Simulation summary

At the ωB97M-V/SMD//B3LYP-D4 with 12 explicit outer waters plus a DLPNO-CCSD(T) correction found without them level, the deprotonation of [Pd(C₃H₄N₂)(H₂O)₃]²⁺ in water to give [Pd(C₃H₄N₂)(OH)(H₂O)₂]⁺ and H⁺ (ligand, in any protonation state: pyrazole) (remark: the same calculation in ωB97M-V/SMD missed its lab check; the method's mean absolute error on like measurements is 1.9 log units) shows a dissociation constant (pKa, 25 °C) of 1.4.
According to PBE0-D3(BJ)/SMD//B3LYP-D4 with 12 explicit outer waters, the aqueous acid–base equilibrium [Si(C₄H₅O₆)(OH)₃] ⇌ H⁺ + [Si(C₄H₄O₆)(OH)₃]⁻ (ligand, in any protonation state: L-tartrate) (remark: the same calculation in ωB97M-V/SMD missed its lab check; the method's mean absolute error on like measurements is 2.2 log units) has a dissociation constant (pKa, 25 °C) of 3.8.
According to ωB97M-V/C-PCM//B3LYP-D4 with no outer waters and a literature proton hydration energy, the aqueous acid–base equilibrium [Ge(C₂H₃O₂)(OH)₃(H₂O)] ⇌ H⁺ + [Ge(C₂H₃O₂)(OH)₄]⁻ (ligand, in any protonation state: acetate) (remark: the same calculation in ωB97M-V/SMD missed its lab check) has a dissociation constant (pKa, 25 °C) of -0.1.
At the ωB97M-V/SMD//B3LYP-D4 with no outer waters and a literature proton hydration energy level, H⁺ release from aqueous [Cu(C₆H₅O₂)(H₂O)₃]⁺ with elimination of H₂O to form dissolved [Cu(C₆H₄O₂)(H₂O)₂] (ligand, in any protonation state: catecholate) (remark: this method missed its lab check; the method's mean absolute error on like measurements is 4.1 log units; a ligand is largely a radical, so the oxidation state is only formal) shows a dissociation constant (pKa, 25 °C) of 4.3 and a standard molar Gibbs energy of reaction at 25 °C of 24.5 kJ/mol.
According to ωB97M-V/SMD//B3LYP-D4 with 12 explicit outer waters, the aqueous acid–base equilibrium [MoO₂(C₂O₄)(H₂O)₂] ⇌ H⁺ + [MoO₂(C₂O₄)(OH)(H₂O)]⁻ (ligand, in any protonation state: oxalate) (remark: this method missed its lab check; the method's mean absolute error on like measurements is 1.6 log units) has a dissociation constant (pKa, 25 °C) of -2.0 and a standard molar Gibbs energy of reaction at 25 °C of -11.5 kJ/mol.
At the r2SCAN-D4/SMD//B3LYP-D4 with no outer waters and a literature proton hydration energy level, the aqueous equilibrium [Cu(C2H3O2)(H2O)] ⇌ [Cu(C2H3O2)(OH)]⁻ + H⁺ (ligand, in any protonation state: acetate) (remark: the same calculation in ωB97M-V/SMD missed its lab check; the method's mean absolute error on like measurements is 4.0 log units) shows a dissociation constant (pKa, 25 °C) of 7.5.
At the r2SCAN-D4/SMD//B3LYP-D4 with 12 explicit outer waters level, the aqueous equilibrium [Pt(H2O)4]²⁺ ⇌ [Pt(OH)(H2O)3]⁺ + H⁺ (remark: the same calculation in ωB97M-V/SMD missed its lab check; the method's mean absolute error on like measurements is 2.6 log units) shows a dissociation constant (pKa, 25 °C) of -0.7.
According to PBE0-D3(BJ)/SMD//B3LYP-D4 with 12 explicit outer waters, the dissociation of C₆H₇O₇⁻ into H⁺ and C₆H₆O₇²⁻ in water (ligand, in any protonation state: citrate) (remark: the method's mean absolute error on like measurements is 1.6 log units) has a dissociation constant (pKa, 25 °C) of 4.5.
According to ωB97M-V/SMD//B3LYP-D4 with no outer waters and a literature proton hydration energy, the aqueous acid–base equilibrium [Ta(C₂H₃O₂)(OH)₄(H₂O)] ⇌ H⁺ + [Ta(C₂H₃O₂)(OH)₅]⁻ (ligand, in any protonation state: acetate) (remark: this method missed its lab check; the method's mean absolute error on like measurements is 4.1 log units) has a dissociation constant (pKa, 25 °C) of 4.7 and a standard molar Gibbs energy of reaction at 25 °C of 26.9 kJ/mol.
According to PBE0-D3(BJ)/SMD//B3LYP-D4 with 12 explicit outer waters, the formation of [Ge(C₂H₄NO₂)(OH)₅]²⁻ and H⁺ from [Ge(C₂H₄NO₂)(OH)₄]⁻ and H₂O in water (ligand, in any protonation state: glycinate) (remark: the same calculation in ωB97M-V/SMD missed its lab check; the method's mean absolute error on like measurements is 2.2 log units) has a dissociation constant (pKa, 25 °C) of 14.7.
According to DLPNO-CCSD(T)/CBS//B3LYP-D4 plus ωB97M-V/SMD solvation with no outer waters and a literature proton hydration energy, the aqueous equilibrium [NbO(C2O4)(OH)(H2O)2] ⇌ [NbO(C2O4)(OH)2(H2O)]⁻ + H⁺ (ligand, in any protonation state: oxalate) (remark: the same calculation in ωB97M-V/SMD missed its lab check; the method's mean absolute error on like measurements is 4.4 log units) has a dissociation constant (pKa, 25 °C) of -1.3.
According to ωB97M-V/SMD//B3LYP-D4 with 12 explicit outer waters, the reaction [TaCl₂(OH)₄]⁻(aq) ⇌ [TaOCl₂(OH)₃]²⁻(aq) + H⁺(aq) (remark: this method missed its lab check; the method's mean absolute error on like measurements is 1.6 log units) has a dissociation constant (pKa, 25 °C) of 2.3 and a standard molar Gibbs energy of reaction at 25 °C of 12.9 kJ/mol.
According to ωB97M-V/SMD//B3LYP-D4 with 12 explicit outer waters, H⁺ release from aqueous [Ca(H₂PO₄)(H₂O)₇]⁺ to form dissolved [Ca(HPO₄)(H₂O)₇] (ligand, in any protonation state: phosphate) (remark: this method missed its lab check; the method's mean absolute error on like measurements is 1.6 log units) has a dissociation constant (pKa, 25 °C) of 0.6 and a standard molar Gibbs energy of reaction at 25 °C of 3.5 kJ/mol.
According to ωB97M-V/SMD//B3LYP-D4 with no outer waters and a literature proton hydration energy, the dissociation of C₄H₆NO₄⁻ into H⁺ and C₄H₅NO₄²⁻ in water (ligand, in any protonation state: iminodiacetate) (remark: this method missed its lab check; the method's mean absolute error on like measurements is 3.0 log units) has a dissociation constant (pKa, 25 °C) of 10.3 and a standard molar Gibbs energy of reaction at 25 °C of 58.8 kJ/mol.
According to DLPNO-CCSD(T)/CBS//B3LYP-D4 plus ωB97M-V/SMD solvation with no outer waters and a literature proton hydration energy, the aqueous equilibrium [Ti(C2H4NO2)(OH)3(H2O)] ⇌ [TiO(C2H4NO2)(OH)2(H2O)]⁻ + H⁺ (ligand, in any protonation state: glycinate) (remark: the same calculation in ωB97M-V/SMD missed its lab check; the method's mean absolute error on like measurements is 4.4 log units) has a dissociation constant (pKa, 25 °C) of 3.8.
According to ωB97M-V/SMD//B3LYP-D4 with 12 explicit outer waters, H⁺ release from aqueous [Sn(H₂PO₄)(H₂O)₄]⁺ with elimination of H₂O to form dissolved [Sn(HPO₄)(H₂O)₃] (ligand, in any protonation state: phosphate) (remark: this method missed its lab check; the method's mean absolute error on like measurements is 1.6 log units) has a dissociation constant (pKa, 25 °C) of 1.6 and a standard molar Gibbs energy of reaction at 25 °C of 9.0 kJ/mol.